{"formula": "Si-I", "case": "Cr interstitial paired with substitutional C, charge 0, spin 2, about Cs symmetry, nucleus: Si with 4 Si at 2.35 to 2.38 Å, 5.02 Å from the atom with the most spin, mean of 2 alike", "xc": "HSE", "remark": "the isotropic part lacks core polarization", "principal ²⁹Si hyperfine value (smallest in size) [MHz]": -4.91, "principal ²⁹Si hyperfine value (middle in size) [MHz]": -5.00, "principal ²⁹Si hyperfine value (largest in size) [MHz]": -6.13}